Computed values

With DFT (r2SCAN), we obtain for the (310) facet of Ba₄ZnO (No. 63) an E_surf of 0.31 J/m2. Calculations on the (110) facet of MgRhCuCdSb₂ (No. 9) with r2SCAN+rVV10 yield an E_surf of 1.01 J/m2. With DFT (r2SCAN), we obtain for the (213̄1) facet of Nb₆Tc₇Al (No. 148) an E_surf of 3.13 J/m2. With r2SCAN+rVV10, we obtain for the (310) facet of wurtzite-derived Zn₂SbN₃ an E_surf of 1.77 J/m2. With DFT (r2SCAN), we obtain for the (021) surface of NaLiHgZnGa2S6 (C2) an E_surf of 0.45 J/m2. With DFT (r2SCAN), we obtain for the (101̄) facet of CuMg₅O₆ (No. 12) an E_surf of 0.87 J/m2. With DFT (r2SCAN), we obtain for the (100) facet of CsGaTiO₄ (No. 33) an E_surf of 0.48 J/m2. With DFT (r2SCAN), we obtain for the (103) facet of LiMnSe₂ (No. 122) an E_surf of 0.39 J/m2. Calculations on the (210) surface of TiTa3S6 (Pmma) with r2SCAN+rVV10 yield an E_surf of 1.34 J/m2. With DFT (r2SCAN), we obtain for the (101̄3) facet of KBa₂SrRu₂O₉ (No. 194) an E_surf of 0.78 J/m2. With DFT (r2SCAN), we obtain for the (211) facet of TaTc₂₄Ge₄ (No. 217) an E_surf of 2.59 J/m2. Calculations on the (22-1) surface of LiMgZrTaN4 (C2) with DFT (r2SCAN) yield an E_surf of 1.19 J/m2. Calculations on the (110) facet of Ta₃Re₃N (No. 227) with DFT (r2SCAN) yield an E_surf of 2.88 J/m2. With DFT (r2SCAN), we obtain for the (101̄1) facet of Sc₂VRe₃ (No. 166) an E_surf of 2.78 J/m2. With DFT (r2SCAN), we obtain for the (320) facet of wurtzite-derived BeSiN₂ (remark: may be polar) an E_surf of 2.67 J/m2. Calculations on the (213) surface of La3Cu2Sb4 (I-42d) with DFT (r2SCAN) yield an E_surf of 0.86 J/m2. With DFT (r2SCAN), we obtain for the (010) surface of Ca7Mg16PtF48 (Cm) (remark: may be polar) an E_surf of 0.73 J/m2. With DFT (r2SCAN), we obtain for the (101̄0) facet of Mg₂RhTe₃ (No. 194) an E_surf of 0.37 J/m2. With DFT (r2SCAN), we obtain for the (111) facet of Bi₂Pt₂O₇ pyrochlore (remark: may be polar) an E_surf of 1.16 J/m2. Calculations on the (311) facet of YPd₂ (No. 227) with DFT (r2SCAN) yield an E_surf of 1.42 J/m2. With DFT (r2SCAN), we obtain for the (001) facet of HfBi (No. 129) an E_surf of 0.05 J/m2. Calculations on the (213̄0) facet of Pd₇Bi₈ (No. 164) with r2SCAN+rVV10 yield an E_surf of 0.94 J/m2. With DFT (r2SCAN), we obtain for the (112) facet of NiZn₃ (No. 139) (spin-unpolarized) an E_surf of 1.20 J/m2. With DFT (r2SCAN), we obtain for the (001) facet of Zr₃Ru₂OsB₃ (No. 38) an E_surf of 2.93 J/m2. Calculations on the (320) surface of MgZnS2 (Pna21) with DFT (r2SCAN) yield an E_surf of 0.56 J/m2. With DFT (r2SCAN), we obtain for the (101) surface of Ti15Sn4WO40 (P1) an E_surf of 1.07 J/m2. With DFT (r2SCAN), we obtain for the (211) facet of CoScCrO₄ (No. 74) (remark: may be polar) an E_surf of 1.61 J/m2. Calculations on the (12̄1) facet of TlAg₁₂Ga₅B₆O₂₄ (No. 5) with DFT (r2SCAN) yield an E_surf of 0.56 J/m2. Calculations on the (101̄4) facet of W₂Cr₃Ga (No. 164) with DFT (r2SCAN) yield an E_surf of 3.03 J/m2. With DFT (r2SCAN), we obtain for the (100) surface of YPd4Cu6Au2 (Immm) an E_surf of 1.52 J/m2. With DFT (r2SCAN), we obtain for the (011̄8) facet of Au₅Zn (No. 155) (remark: perhaps lowered by a distortion) an E_surf of 0.88 J/m2. Calculations on the (100) facet of Na₂PdSnSe₄ (No. 140) with DFT (r2SCAN) yield an E_surf of 0.18 J/m2.